Calculated properties

Compound; Method; Remark; Thermodynamic threshold energy at 0 K [eV]
fragmentation of an isolated Si(SiH3)3 molecule into Si(SiH3)2⁻ and SiH3 upon electron attachment; CCSD(T)//ωB97X-D3(BJ); not checked against measurements; 0.60